Simulation summary

(110) anti-Ruddlesden-Popper Ca4Sb2O surface [No. 139], half a plane of Ca termination above Ca2Sb2O by r2SCAN+rVV10 => outer atoms move out from slab middle (Ca) -0.26 Å
(-112) SrCr2P4O14 surface [No. 2], O termination above half a plane of O and O by r2SCAN+U => outer atoms move out from slab middle (O) 0.45 Å
(100) cubic PtBaAs surface, Pt termination above Ba by r2SCAN+rVV10 => outer atoms move out from slab middle (Pt) -0.56 Å
(311) Zn2Mg3La surface [No. 12], Zn termination above Zn and La2Mg6 by DFT-r2SCAN => outer atoms move out from slab middle (Zn) -0.33 Å
(010) Y5Si4 surface [No. 14], half a plane of Y termination above 2 Si, Si, Si, Y, 3 Y, 3 Y, Y, Si, Si, 2 Si and 2 Y by DFT-r2SCAN => outer atoms move out from slab middle (Y) 0.05 Å
(100) InCu4Ho surface [No. 216], half a plane of Ho termination above 2 Cu by DFT-r2SCAN => outer atoms move out from slab middle (Ho) -0.26 Å
(210) Cd3MgO4 surface [No. 215], half a plane of MgCd termination above O by DFT-r2SCAN => outer atoms move out from slab middle (Mg) -0.35 Å, outer atoms move out from slab middle (Cd) -0.21 Å
(110) Ni4Mn surface [No. 87], half a plane of Mn termination above Ni by DFT-r2SCAN => outer atoms move out from slab middle (Mn) -0.02 Å
(001) AgOF surface [No. 2], half a plane of O termination above half a plane of O and Ag by DFT-r2SCAN => outer atoms move out from slab middle (O) -0.72 Å
(110) sulvanite copper niobium selenide surface, half a plane of Cu2Se2 termination above CuNbSe2 by DFT-r2SCAN => outer atoms move out from slab middle (Cu) -0.36 Å, outer atoms move out from slab middle (Se) 0.02 Å
(001) europium(II) borohydride surface [No. 60], H termination above H by DFT-r2SCAN => outer atoms move out from slab middle (H) -0.23 Å
(10-10) Al2Ga2ScLa surface [No. 164], half a plane of LaSc termination above GaAl by DFT-r2SCAN => outer atoms move out from slab middle (La) -0.20 Å, outer atoms move out from slab middle (Sc) -0.27 Å
Pb2O(SO4) [C2/m], (001) surface, ending in O over S by DFT-r2SCAN => outer atoms move out from slab middle (O) -0.21 Å
(100) AlAuLa surface [No. 62], Au termination above Al by DFT-r2SCAN => outer atoms move out from slab middle (Au) -0.35 Å
SrIr2P2 [P3221], (0001) surface, ending in half a plane of Ir over P by DFT-r2SCAN => outer atoms move out from slab middle (Ir) -0.47 Å
(102) PdCoTi2 surface [No. 123], PdCoTi2 termination above PdCoTi2 by DFT-r2SCAN => outer atoms move out from slab middle (Ti) 0.05 Å, outer atoms move out from slab middle (Pd) -0.13 Å, outer atoms move out from slab middle (Co) -0.31 Å
YRhPtSi2 [P4/nmm], (112) surface, ending in PtSi over Y2Rh2Si2 by DFT-r2SCAN => outer atoms move out from slab middle (Pt) -0.22 Å, outer atoms move out from slab middle (Si) -0.14 Å
(10-10) gamma-diindium triselenide surface, Se termination above In2Se3 by r2SCAN+rVV10 => outer atoms move out from slab middle (Se) 0.02 Å
YAg2 [I4/mmm], (110) surface, ending in YAg2 over YAg2 by DFT-r2SCAN => outer atoms move out from slab middle (Y) 0.10 Å, outer atoms move out from slab middle (Ag) -0.12 Å
(20-1) Cd2Ba3As4 surface [No. 12], half a plane of Ba termination above As by r2SCAN+rVV10 => outer atoms move out from slab middle (Ba) -0.26 Å
(101) Ga2IrSc3 surface [No. 123], ScGa termination above ScIr by DFT-r2SCAN => outer atoms move out from slab middle (Ga) -0.12 Å, outer atoms move out from slab middle (Sc) 0.02 Å
Cu4TiS4 [I-42m], (001) surface, ending in Cu over 2 S by DFT-r2SCAN => outer atoms move out from slab middle (Cu) -2.26 Å
(10-10) Al3NiY3Ge2 surface [No. 189], Y termination above Ge by DFT-r2SCAN => outer atoms move out from slab middle (Y) -0.08 Å
MgCd4S5 [I-4], (210) surface, ending in MgCd4S5 over MgCd4S5 by r2SCAN+rVV10 => outer atoms move out from slab middle (S) 0.15 Å, outer atoms move out from slab middle (Cd) -0.44 Å, outer atoms move out from slab middle (Mg) -0.37 Å